Formula & Space group & Case & Theory & Remark & Isotropic component of the ¹⁷⁷Hf hyperfine tensor [MHz] & ¹⁷⁷Hf dipolar HFC A_dip (A∥ = A_iso + 2A_dip) [MHz] \\
\hline
hafnium oxide (HfO2) & Pca21 & Zr_Hf–Ta_Hf center, charge -1, spin 1, about C1 symmetry, nucleus: Hf with 7 O at 2.05 to 2.23 Å, 3.42 Å from the atom with the most spin & HSE06 & hardly checked against measurements for such a metal; the electron may be partly the host's own; the isotropic part lacks core polarization & 9.05 & 0.21 \\